When the gas-phase ligand exchange SiH2Cl2 + Al(CH3)3 → SiHCl2CH3 + AlH(CH3)2 is calculated with ωB97M-V//ωB97X-D3(BJ) (remark: not checked against measurements), the activation enthalpy at 298 K relative to the separated reactants on the singlet surface is 63.4 kJ/mol.
We ran r²SCAN on an O atom (bonded to 1 In, 2 Ga and 1 Zn; 2.86 Å from the defect) at interstitial H (charge -1; as H on metal; nearest metals Ga at 1.6 Å, Zn at 1.8 Å, Zn at 2.9 Å, Ga at 3.1 Å and Zn at 3.5 Å) in InGaZnO₄ in the amorphous phase (remark: not checked against measurements; a learned potential made the glass; usually not the lowest form at this charge; includes a lasting rearrangement of the glass; without the cell's charged background, about 0.2 eV higher per unit of positive charge; with the core hole its sign may differ) and found that its O 1s BE shift (initial state only) vs. mean O BE of the defect-free film is 0.28 eV and its initial-state ΔBE(O 1s) vs. the same atom without the defect is -0.18 eV.
When Au on C's site in C (Fd-3m) (in its lowest form at each charge) is calculated with HSE06 (remark: the spin is unsure), the (0/-1) charge transition level above the VBM at -1.5% hydrostatic volume change is 3.505 eV, the (0/-1) charge transition level above the VBM at +1.5% hydrostatic volume change is 3.456 eV, the charge transition level ε(0/-1) relative to the VBM at -2% biaxial strain in the (001) plane, most favorable defect orientation is 3.226 eV, the charge transition level ε(0/-1) relative to the VBM at +2% biaxial strain in the (001) plane, most favorable defect orientation is 3.032 eV and the Fermi level above EV at which the stable charge state changes between 0 and -1, for the lowest-energy defect orientation at -1% strain under uniaxial stress along [110] is 3.377 eV.
When a surface Ta atom (bonded to H and 5 N; 0.5 Å below the adsorbate-free surface's top heavy atom) beside reacted HBr (split into Br (on Ta) and H (on Ta)) on clean cubic TaN(100) in a distorted geometry (adsorption density 0.65 nm⁻²) is calculated with RPBE ΔSCF on r²SCAN+rVV10 geometries (remark: its lab check passed, but had no case like this; the thin slab distorts; the surface is metastable, as it has a lower form; the slab is probably too thin, so it may be 0.4 eV off; its calibration, in a metal, may not carry over; other products may be lower), the Ta 4f7/2 binding energy (referenced to the Fermi level, calibrated to one measured line) is 23.64 eV.
We ran r²SCAN+rVV10 on the reaction O-H* + SiMe3(OMe) → O-SiMe3* + MeOH (first ligand exchange) on hydroxylated m-HfO₂(1̄11) with 2.3 terminal and 2.3 bridging OH groups per nm² (1.31 nm² supercell) (remark: the saddle covers only part of the step) and found that its ZPE contribution to the surface reaction barrier Ea, referenced to the adsorbed reactant is -0.03 eV and its change in the transition-state energy on including ZPE, versus separated reactants is -0.03 eV.
When intact adsorbed MoO2Cl2 on (100) surface of Si₀.₅Ge₀.₅ with each dimer capped by OH at silicon and H at germanium, the groups alternating sides along the row (adsorption density 0.82 nm⁻²) is calculated with r²SCAN on r²SCAN+rVV10 geometries (remark: one random arrangement of the alloy; at best metastable, as a reacted form is lower), the vacuum level with the adsorbate relative to that of the adsorbate-free surface is 0.59 eV.
We ran HSE06 on r²SCAN+rVV10 geometries on the 180° domain boundary on (101̄0) in wurtzite Al₀.₉₂₆Y₀.₀₃₇B₀.₀₃₇N (inversion domain boundary of zigzag IDB* type, one randomly generated alloy arrangement with 216 sites) (remark: not checked against measurements) and found that its domain wall energy is 223 mJ/m² and its average barrier to domain-wall displacement by one step with the wall constrained to stay planar is 519 mJ/m².
When Na diffusing interstitially in CoSi₂ (Fm3̄m, cubic) is calculated with r²SCAN, the net Bader charge of the Na atom in the transition state is 0.74 e, the Na magnetic moment at the saddle point is 0.0 μ_B, the relaxation volume at the saddle point is 19.4 Å^3, the d_min(Na-Si) at the TS is 2.45 angstrom and the d_min(Na-Co) at the TS is 2.63 angstrom.
When the point defect Sn_Al in rhombohedral AlLaO₃ (charge +1, atom: Al with 6 O at 1.90 to 1.91 Å, 5.4 Å from the defect) is calculated with PBEsol ΔSCF on r²SCAN geometries (remark: such values missed their lab check, which had only other elements), the ΔBE(Al 2p) vs. defect-free bulk is 0.09 eV.
We ran r²SCAN on vacancy-mediated Pt diffusion on the Ru sublattice in hcp Ru (path: the lowest for long-range travel within one plane) and found that its migration energy ΔEm is 2.48 eV.
We ran r²SCAN+rVV10//rev-vdW-DF2 on the reaction MoI₄* + H* → MoI₃* + HI* on Si-terminated tetragonal MoSi₂(112) (remark: this method puts whole depositions too far uphill) and found that its reaction energy E_rxn, non-interacting separate adsorbates is 0.03 eV.
We ran PBE0-D3(BJ)//ωB97X-D3(BJ) on the gas-phase dissociative electron attachment e⁻ + TiCl2(NEtMe) → TiCl2 + NEtMe⁻ (remark: not checked against measurements) and found that its thermochemical threshold at 0 K is 2.86 eV.
When Mg-substituted polar orthorhombic Hf₀.₅Zr₀.₅O₂ with Mg on 3.12% of cation sites and 1.56% of the O sites vacant to compensate it ((111)-oriented film at -3% epitaxial strain, biaxial, one Zr₁₆Hf₁₅MgO₆₃ special quasirandom structure, uniform switching through the t-phase) is calculated with r²SCAN (remark: the same calculation in r2SCAN+rVV10 missed its lab check; the tetragonal structure is no minimum here, so the path may pass by others; real films switch at far lower fields), the intrinsic coercive field from the maximum slope of the switching path, forward is 13.3 MV/cm and the backward intrinsic coercive field (maximum-slope estimate from the switching path) is 6.8 MV/cm.
We ran ωB97M-V//r²SCAN+rVV10 on the reaction Ga* + DME(g) → Ga(DME)* (DME = 1,2-dimethoxyethane) at a top Ga atom (originally bonded to 3 F and 2 O) on fluorinated β-Ga2O3(010), with 11.6 F per nm² (1.37 nm² cell) (remark: not checked against measurements; the surface is metastable, as it has a lower form) and found that its ligand uptake energy (negative = exothermic) is -2.21 eV.
When rutile-structured TiO₂ with 2 gallium substituted for titanium and 1 missing oxygen atom per 8 formula units ((110) epilayer, -2% biaxial strain, most stable atomic arrangement identified, sp. gr. Cm) is calculated with r²SCAN+rVV10 (remark: not checked against measurements; for one orientation of the dopants), the E(strained) − E(stress-free) is 43.0 meV per formula unit and the mean biaxial stress (negative if compressive) is -11.3 GPa.
We ran HSE06 on r²SCAN geometries on an O atom (bonded to 1 In, 1 Ga and 2 Zn at 1.87 to 2.17 Å) in amorphous In-Ga-Zn-O (In:Ga:Zn = 1:1:4) (quenched sample no. 2, free of defects) (remark: such values missed their lab check; a learned potential made the glass) and found that its ¹⁷O NMR quadrupolar coupling parameter C_Q is 2.33 MHz.